First-principles data

| formula | space group | system | theory | specific surface energy [J m-2] |
|---|---|---|---|---|
| A15 Ta₃Sb(111) slab | - | - | r²SCAN+rVV10 | 2.48 |
| Ca2Mg12Pt7 | P-6 | (10-10) surface | DFT-r2SCAN | 0.97 |
| triclinic C₄P₂F₁₂(001) slab | P1̄ | - | r²SCAN+rVV10 | 0.09 |
| tetragonal LiKTe(001) slab | P4/nmm | - | DFT-r2SCAN | 0.16 |